Simulation summary

| crystal | space group | system | method | remark | E_surf [J m-2] |
|---|---|---|---|---|---|
| hexagonal Nb₄B₂SnAs(112̄0) | #187 | slab thickness = 6.6 Å | hybrid DFT (HSE06) | doubtful: it includes the strain energy of another functional's geometry | 2.71 |
| tetragonal MnFePtNi₃(110) | #99 | slab thickness = 7.4 Å | DFT-PBEsol | - | 2.27 |
| Ca3InN3 | P63/m | (0001) surface, 12.5 Å film | DFT (LDA) | doubtful: it includes the strain energy of another functional's geometry | 0.75 |
| orthorhombic HfPdAu₂(001) | #59 | slab thickness = 20.0 Å | DFT-PBEsol | - | 1.56 |
| tetragonal FePt₂(001) | #139 | slab thickness = 11.3 Å | MEAM (force field) | - | 2.23 |
| trigonal KMnVF₆(112̄0) | #149 | slab thickness = 10.9 Å | r2SCAN+rVV10 | doubtful: it includes the strain energy of another functional's geometry | 0.51 |
| tetragonal Pt₂Pd(110) | #139 | slab thickness = 3.9 Å | DFT-PBEsol | - | 2.18 |
| orthorhombic InGa₂P₂Sb(010) | #44 | slab thickness = 6.2 Å | PET-MAD-S 1.6+D3(BJ) (machine-learned potential) | - | 0.83 |
| rhombohedral Mg₂HgZn₂Se₅(112̄0) | #160 | slab thickness = 8.3 Å | hybrid DFT (HSE06) | - | 0.33 |
| vacancy-ordered double perovskite Rb₂HfCl₆(111) | - | slab thickness = 11.7 Å | DFT (r2SCAN) | - | 0.08 |
| cubic TaO(110) | #221 | slab thickness = 15.8 Å | HISS | doubtful: it includes the strain energy of another functional's geometry | 3.09 |
| orthorhombic Hf₂TiMoN₂(010) | #38 | slab thickness = 7.5 Å | r2SCAN+D3(BJ)-ATM+SOC | - | 2.91 |